At the r2SCAN+U level, PtCrSbO6 (P42nm) shows a magnetic moment per atom of 0.00 μB/atom. At the r2SCAN+rVV10 level, Bi2MgTe4 (R-3m) shows a magnetic moment per atom of 0.00 μB/atom. According to r2SCAN, Ti5P3 (P63/mcm) (remark: the magnetic order is undecided) has a magnetic moment per atom of 0.13 μB/atom. According to r2SCAN, CaCuBi (P63/mmc) has a magnetic moment per atom of 0.00 μB/atom. According to r2SCAN, CrB-type YGe (Cmcm) has a magnetic moment per atom of 0.00 μB/atom. At the r2SCAN level, SrLaMnSbO6 (Pc) shows a magnetic moment per atom of 0.00 μB/atom. At the r2SCAN level, Y2FeAl3 (R-3m) shows a magnetic moment per atom of 0.43 μB/atom. At the r2SCAN+rVV10 level, NdNiGe3 (Cmmm) (remark: 4f moments left out) shows a magnetic moment per atom of 0.00 μB/atom. According to r2SCAN+U, NiV9O15 (P-1) (remark: the magnetic order is undecided) has a magnetic moment per atom of 0.60 μB/atom. According to r2SCAN, Cr2TiSe4 (Cm) has a magnetic moment per atom of 1.14 μB/atom. At the r2SCAN level, KNa2PS4 (I-42m) shows a magnetic moment per atom of 0.00 μB/atom. At the r2SCAN level, Sr3(BO3)P (P63/mmc) shows a magnetic moment per atom of 0.00 μB/atom.